Simulation summary

reaction Zn(C2H5)2* → Zn(C2H5)* + C2H5* on Ru(0001) precovered with 3.1 Me-amd per nm², 1.59 nm² cell, Me-amd: N,N'-dimethylacetamidinate by rev-vdW-DF2 (remark: this method missed its lab check on clean surfaces' barriers; any barrier to entering the layer is left out) => transition-state energy referenced to the vapor-phase reactant -0.65 eV
reaction IrCp(CO)2* → Ir(cyclo[CCHCHCHCH])(CO)2* + H* on Ir(111) precovered with 5.6 CO per nm², 1.61 nm² cell by RPBE//rev-vdW-DF2 => transition-state energy referenced to the vapor-phase reactant 1.14 eV, transition-state energy relative to that on the clean surface, both referenced to the gas phase 1.82 eV
Si2H6* → 2 SiH3* step on Mo(110) bearing an adlayer of 1.7 (CH3)3CN/nm², 1.75 nm² cell by optB88-vdW//rev-vdW-DF2 (remark: the same calculation in rev-vdW-DF2 missed its lab check on clean surfaces' barriers; the path may rise further; only an estimate, as no saddle converged; further bonds break past the saddle) => transition-state energy referenced to the vapor-phase reactant 0.05 eV